Computed values

1. Nb-Mo-Al compound Nb<sub>2</sub>MoAl (Fm-3m, #225): PBEsol density of states within about 0.2 eV of the Fermi energy 1.075 states/eV per atom, mean Fermi velocity ⟨v<sub>F</sub>⟩ 3.035 10⁵ m/s, elastic tensor component C<sub>11</sub> 182.8 GPa, elastic tensor component C<sub>12</sub> 195.3 GPa, elastic tensor component C<sub>44</sub> 70.08 GPa
2. BaMgPb (P4/nmm): rVV10 calculated band gap 0.00 eV